Relaxed structures from a DFT study of Pt on Ge's site in Ge4SeS3 (P-1)

They can include metastable forms and reference structures, such as a clean host or a free molecule. Learned potentials proposed many of the starting structures, and made any amorphous part.

A periodic cell (Ge31PtS24Se8, charge -4), relaxed in DD-RSH-CAM:
64
Lattice="2.3529 -11.3034 -0.0003 -11.5463 -0.0593 -0.0006 -3.515 2.8268 -10.6645" pbc="T T T"
Pt -12.568 -7.385 -9.654
Ge -6.773 -7.467 -9.472
Ge -13.754 -1.904 -9.461
Ge -8.146 -1.742 -9.451
Ge -4.474 -4.676 -9.39
Ge -11.453 0.964 -9.44
Ge -5.81 1.101 -9.397
Ge -10.404 -4.513 -9.284
S -3.552 -7.86 -9.161
S -9.144 -7.881 -9.074
S -6.872 -5.047 -9.107
S -12.723 -4.882 -9.071
S -4.592 -2.258 -9.1
S -13.844 0.546 -9.089
S -10.454 -2.14 -8.968
S -8.173 0.65 -9.02
S -5.161 0.629 -7.061
Se -6.353 -7.783 -6.954
Se -0.568 -7.779 -6.994
S -3.96 -5.073 -7.046
S -9.762 -5.024 -6.969
Se -7.533 -2.163 -6.987
S -11.041 0.72 -7.021
Se -1.842 -2.093 -6.913
Ge -3.803 -7.497 -6.84
Ge -1.589 -4.64 -6.763
Ge -7.4 -4.688 -6.729
Ge -5.031 -1.758 -6.737
Ge -2.788 1.063 -6.668
Ge -9.692 -7.445 -6.6
Ge -8.681 1.021 -6.597
Ge -10.975 -1.628 -6.401
Ge -9.861 -9.544 -4.192
Ge -1.787 -6.866 -4.202
Ge -4.04 -9.516 -4.011
Ge -7.667 -6.843 -4.049
Ge -3.031 -1.104 -3.993
S -1.616 -9.259 -3.856
Se -10.869 -6.418 -3.89
Ge -11.152 -3.858 -3.888
Ge -5.29 -3.903 -3.941
S -7.566 -9.16 -3.764
Se -5.148 -6.434 -3.769
Se -12.079 -0.763 -3.816
Se -6.399 -0.751 -3.801
S -2.932 -3.515 -3.662
Ge -9.007 -0.967 -3.669
S -8.786 -3.409 -3.65
S 1.145 -9.122 -1.865
S -2.23 -6.406 -1.76
S -4.306 -9.256 -1.717
S -8.108 -6.32 -1.676
S 0.035 -3.74 -1.597
S -5.837 -3.496 -1.613
S -3.469 -0.65 -1.645
Ge -1.21 -9.486 -1.478
Ge -10.483 -6.796 -1.397
Ge -4.537 -6.963 -1.318
Ge -2.269 -4.028 -1.334
Ge -8.24 -3.923 -1.344
Ge -5.849 -1.036 -1.337
S -9.122 -0.775 -1.314
Ge -11.414 -0.837 -0.388
Ge -7.094 -9.81 -0.292
